Computed values

Formula	Symmetry	Method	Formation energy [eV/atom]
Co1 Hf1 V2	P21/m, #11	r2SCAN	-0.2
As4 Pt1 Si2	R-3, #148	r²SCAN+rVV10	-0.3
Ba2 Mg1 Te3	Pnma, #62	r2SCAN	-1.8
MnInO(AsO4)	C2/c	r²SCAN+U+rVV10	-1.8
Co1 Ir1 Mn1 Si1	F-43m, #216	r2SCAN	-0.6
TaNb7Mn16Sn8	I4mm	r2SCAN	-0.1
Mo1 Ni4 P1	Pnma, #62	r2SCAN	-0.2
LiBC	I41md	r2SCAN	-0.1
Mg3Au2Al5	C2/m	r2SCAN	-0.3
Au5 La3 Si2	P-6m2, #187	r2SCAN	-0.8
Co1 Fe8 P1	P63/mmc, #194	r2SCAN	-0.1
Mg2 Se5 W1	Pca21, #29	r²SCAN+rVV10	-0.9
N1 Ta2 Zn4	P312, #149	r2SCAN	-0.3
Cu2 Ga3 Mn7	Immm, #71	r2SCAN	-0.1
Hf1 Ru2 Te6	Pnma, #62	r²SCAN+rVV10	-0.5
F8 Nb1 Ni1	Cmmm, #65	r²SCAN+U+rVV10	-2.7
LiZn2ScS4	P-3m1	r²SCANh	-1.5
Bi1 Co1 O6 Sb1 Sr1	Pc, #7	r²SCAN+U	-1.9
BiCoGeO5	P212121	r²SCAN+U+rVV10	-1.5
As4 Ba1 Fe6 O20	Pm, #6	r²SCAN+U	-1.6
Co3 O14 Ti1 Y4	R-3m, #166	r²SCAN+U	-2.7
Ca1 Ru1 Se5 Si1	P21, #4	r2SCAN	-0.8
Ti2Fe3Al	Cmcm	r2SCAN	-0.3
Co1 Ge2 Ni2	Pmma, #51	r2SCAN	-0.2